DFT results

Q: What does r2SCAN meta-GGA give for Ge at the Al position next to interstitial N in w-aluminium nitride (in its lowest form at each charge) (remark: not checked against measurements)?
A: The (+/0) defect level above the top of the valence band is 1.37 eV, the pressure coefficient of the energy separation from the VBM up to the (+1/0) level is -8 meV/GPa and the ∂(E_CBM − ε(+1/0))/∂P is 50 meV/GPa.